Calculated properties

bare copper(100), reaction Hf(NMe2)4 → C8H23HfN4* + H* (by C-H scission; Hf(NMe2)4 = tetrakis(dimethylamido)hafnium) at a full inhibitor layer of aniline (bound by aniline → C6H6N* + ½ H2; 3.9 per nm²), less one molecule per cell,, cell footprint 1.01 nm²; optB88-vdW//r2SCAN+rVV10 (remark: not checked against measurements; from a constrained structure, not a true saddle; the inhibitors move aside, over an unknown barrier); E$_{TS}$ relative to the separated reactants -0.03 eV; reaction barrier from the adsorbed state 1.30 eV
bare tungsten(110), bis(ethylcyclopentadienyl)ruthenium adsorbed on a full inhibitor layer of butanethiol (bound by BuSH → C4H9S* + ½ H2; 6.1 per nm²), less one molecule per cell,, cell footprint 1.48 nm²; rev-vdW-DF2//r2SCAN+rVV10 (remark: not checked against measurements; the reference layer relaxed to a lower form); adsorption energy for molecular (undissociated) adsorption, negative if favorable -0.53 eV
bare ruthenium(0001), reaction AlH3(NMe3) → AlH2(NMe3)* + H* (AlH3(NMe3) = trihydrido(trimethylamine)aluminium) at a full inhibitor layer of (dimethylamino)trimethylsilane (bound by SiMe3(NMe2) → SiC5H14N* + ½ H2; 1.9 per nm²), less one molecule per cell,, A = 1.57 nm², P = 10 Pa; transition-state theory on rev-vdW-DF2//r2SCAN+rVV10 (remark: not checked against measurements; an unconfirmed saddle; with estimated vibrations); base-10 logarithm of the reactive sticking coefficient, 250 °C 0.0
bare TiN(100), dicarbonyl(cyclopentadienyl)(ethyl)ruthenium adsorbed, 1.16 nm² cell; r2SCAN+rVV10; shortest distance from the molecule's C to the surface's Ti 2.24 Å; shortest distance from the molecule's O to the surface's Ti 2.13 Å; largest relative C–O bond length change (elongation) in the adsorbed molecule 7 %; adsorbate net charge from Bader analysis -1.21 e
a-HfO$_2$ (6.7 OH/nm²), reaction O-H* + HfCl4 → O-HfCl3* + HCl at a full inhibitor layer of 1,2,4-triazole (bound by triazole + OH* → C2H2N3* + H2O; 4.2 per nm²), less one molecule per cell,, A = 1.19 nm², P = 10 Pa; transition-state theory on r2SCAN+rVV10 (remark: not checked against measurements; an unconfirmed saddle; one patch of a glass that a learned potential made; other bonds change too; with estimated vibrations); log10(r$_{net}$ / s⁻¹) per site at 150 °C, competing reactions neglected -1.2; log10(r$_{net}$ / s⁻¹) per site at 250 °C, competing reactions neglected 1.2; log10(r$_{net}$ / s⁻¹) per site at 350 °C, competing reactions neglected 1.1
H-passivated Si(110) with a single H bonded to every outermost Si atom, reaction MoOCl4 → MoOCl3* + Cl* (opening one of the surface's Si-Si bonds), cell footprint 1.25 nm²; optB88-vdW//r2SCAN+rVV10 (remark: r2SCAN+rVV10 missed its lab check on barriers; a higher saddle may lie on the way; a spin crossing wasn't calculated; an approximate top, which may be no true saddle; its electronic state is in doubt); E$_{TS}$ relative to the separated reactants 0.94 eV
amorphous Al2O3 with 7.2 OH per nm², carrying the product of O-H* + CoCp2 → O-Co(C5H5)* + CpH, reaction Co(C5H5)* + H2 → CoH(C5H5)* + H* (with that H on an atom that held the fragment), 1.11 nm² cell; rev-vdW-DF2//r2SCAN+rVV10 (remark: not checked against measurements; its electronic state is in doubt; one patch of a glass that a learned potential made; the precursor's own reaction is doubtful; the reference surface isn't in its lowest form; the slab has a lower form); E$_{TS}$ relative to the separated reactants 0.23 eV
disordered RuO2 layer on Ru(0001), with 3.8 OH per nm² (a model of ruthenium's native oxide), reaction Ta(NMe2)5 → C10H29N5Ta* + H* (by C-H scission; Ta(NMe2)5 = pentakis(dimethylamido)tantalum), 1.57 nm² cell, gas at 10 Pa; transition-state theory on optB88-vdW//r2SCAN+rVV10 (remark: r2SCAN+rVV10 missed its lab check on sticking probabilities; its electronic state is in doubt; one patch of a glass that a learned potential made; other bonds change too; with estimated vibrations); log10 of the rate constant from the adsorbed state in s⁻¹ at 250 °C 3.7
bare Ru(0001) versus 4H-SiC(0001), with one H on each top Si atom, initial uptake of (1-ethyl-1,4-cyclohexadiene)(ethylbenzene)ruthenium with no inhibitor, p$_{precursor}$ = 10 Pa; transition-state theory on optB88-vdW//r2SCAN+rVV10 (no better than guessing on published processes) (remark: r2SCAN+rVV10 missed its lab check on sticking probabilities; first steps on ideal surfaces, not a film's selectivity; this approach missed its lab check on selectivity; uptake on H-terminated SiC may be too low; uptake on Ru(0001) may be too high); common logarithm of the uptake-rate ratio Ru(0001)/H-terminated SiC at 150 °C 13.7; common logarithm of the uptake-rate ratio Ru(0001)/H-terminated SiC at 250 °C 11.9; common logarithm of the uptake-rate ratio Ru(0001)/H-terminated SiC at 350 °C 10.6
hydroxylated rutile SnO$_2$ (110) slab with 4.7 terminal OH/nm² and 4.7 bridging OH/nm², RuO4 adsorbed, A = 1.29 nm², P = 10 Pa; transition-state theory on HSE06-D3(BJ)//r2SCAN+rVV10 (remark: not checked against measurements; sensitive to the slab's thickness); log10 of the equilibrium site occupancy (fraction of sites) by the intact molecule at 250 °C, neglecting reactions -7.1
a-SiO$_2$ (4.1 OH/nm²), reaction Si(OH)(OtBu)3 → C12H27O4Si* + H* (by O-H scission; Si(OH)(OtBu)3 = tris(tert-butoxy)(hydroxy)silane) at a full inhibitor layer of (dimethylamino)trimethylsilane (bound by SiMe3(NMe2) + H* → SiC3H9* + C2H7N; 2.8 per nm²), less one molecule per cell,, A = 1.45 nm², P = 10 Pa; transition-state theory on optB88-vdW//r2SCAN+rVV10 (remark: not checked against measurements; one patch of a glass that a learned potential made; the slab has a lower form; with estimated vibrations); log10 of the rate constant from the adsorbed state in s⁻¹ at 250 °C -3.8
bare rhodium(111), reaction Hf(NMe2)4 → Hf(NMe2)3* + NMe2* (Hf(NMe2)4 = tetrakis(dimethylamido)hafnium) at a full inhibitor layer of butanethiol (bound by BuSH → C4H9S* + ½ H2; 7.0 per nm²), less one molecule per cell,, A = 0.99 nm², P = 10 Pa; transition-state theory on rev-vdW-DF2//r2SCAN+rVV10 (remark: not checked against measurements; a surface atom is drawn up, over an unknown barrier; from a constrained structure, not a true saddle; its electronic state is in doubt; r2SCAN+rVV10's magnetism here may be an artefact; the reference layer relaxed to a lower form; with estimated vibrations); log10 of the rate constant from the adsorbed state in s⁻¹ at 250 °C -51.3
clean (010) surface of orthorhombic NiSi (Pnma, b < a and b < c), tetrakis(dimethylamido)hafnium adsorbed on a full inhibitor layer of butanethiol (bound by BuSH → C4H9S* + H*; 4.4 per nm²), cell footprint 1.13 nm²; transition-state theory on rev-vdW-DF2//r2SCAN+rVV10 (remark: not checked against measurements; crowded by its periodic images; the slab has a lower form; with estimated vibrations); log10 of the rate constant for non-dissociative desorption in s⁻¹ at 150 °C 12.3
Mo(110)-(2×1)-O (0.5 ML, threefold hollow sites), reaction [C4H9S]* + Ru(tmm)(CO)3 → [C4H9S]Ru(tmm)(CO)2* + CO (Ru(tmm)(CO)3 = tricarbonyl(trimethylenemethane)ruthenium) at a full inhibitor layer of butanethiol (bound by BuSH → C4H9S* + ½ H2; 5.0 per nm²), less one molecule per cell,, cell footprint 1.82 nm²; optB88-vdW//r2SCAN+rVV10 (remark: not checked against measurements; the reference layer relaxed to a lower form); energy of the adsorbed products relative to the separated reactants 1.17 eV; reaction energy between isolated reactants and isolated products 1.10 eV
bare platinum(111), reaction Ru(dmpd)2 → Ru(dmpd)* + dmpd* (Ru(dmpd)2 = bis(2,4-dimethylpentadienyl)ruthenium), cell footprint 1.07 nm²; optB88-vdW//r2SCAN+rVV10 (remark: r2SCAN+rVV10 missed its lab check on barriers; a higher saddle may lie on the way; an unconfirmed saddle; its electronic state is in doubt; the adsorbed molecule has a nearly broken bond); reaction barrier from the adsorbed state 1.52 eV
amorphous WO3 with 4.1 OH per nm² (a model of tungsten's native oxide), carrying the product of O-H* + Ru(tmm)(CO)3 → O-Ru(CO)3(tmm·H)*, H2 adsorbed, 1.46 nm² cell; ωB97M-V//r2SCAN+rVV10 (remark: not checked against measurements; one patch of a glass that a learned potential made); adsorption energy for molecular (undissociated) adsorption, negative if favorable -0.09 eV
H-covered Si$_{0.5}$Ge$_{0.5}$(100)-(2×1) in which both atoms of every dimer carry one H each, MoF6 adsorbed, cell footprint 1.22 nm²; transition-state theory on rev-vdW-DF2//r2SCAN+rVV10 (remark: not checked against measurements; an electron probably moves on adsorption; one random arrangement of the alloy); Arrhenius desorption activation energy of the intact molecule at 250 °C 0.49 eV; log10 of the rate constant for non-dissociative desorption in s⁻¹ at 150 °C 8.9; log10 of the rate constant for non-dissociative desorption in s⁻¹ at 250 °C 10.1; log10 of the rate constant for non-dissociative desorption in s⁻¹ at 350 °C 10.8; log10 of the rate constant for non-dissociative desorption in s⁻¹ at 450 °C 11.3
GaN(0001), with OH on three in four of the top Ga atoms and H2O on the rest, reaction Mo(CO)6 → Mo(CO)5* + CO, 1.05 nm² cell; HSE06-D3(BJ)//r2SCAN+rVV10 (remark: r2SCAN+rVV10 missed its lab check on barriers; the polar slab has an unscreened field; the slab has a lower form); reaction barrier from the adsorbed state 1.38 eV; E$_{TS}$ relative to the separated reactants 0.91 eV
hydroxylated wurtzite ZnO(0001), with 5.6 bridging OH per nm², reaction HfCl4 → HfCl3* + Cl* at a full inhibitor layer of aniline (bound by aniline + OH* → C6H6N* + H2O; 4.9 per nm²), less one molecule per cell,, 1.44 nm² cell; rev-vdW-DF2//r2SCAN+rVV10 (remark: not checked against measurements; from a constrained structure, not a true saddle; the polar slab has an unscreened field; the top may be a constrained point on the way into the layer); E$_{TS}$ relative to the separated reactants 0.71 eV
β-Si3N4(0001) with 6.0 OH and 6.0 NH per nm², carrying the product of O-H* + Mo(NMe2)4 → O-Mo(NMe2)3* + HNMe2, H2 adsorbed, 1.50 nm² cell, gas at 10 Pa; transition-state theory on optB88-vdW//r2SCAN+rVV10 (remark: not checked against measurements; a bond of the adsorbed molecule is much longer than in the gas; the precursor's own reaction is doubtful; the slab has a lower form); log10 of the equilibrium site occupancy (fraction of sites) by the intact molecule at 250 °C, neglecting reactions -12.1